Simulation summary

Crystal, Space group, Theory, Calculated band gap Eg [eV]
Co-Ni-Pd compound Co12Ni3Pd, No. 187, optPBE-vdW, 0.0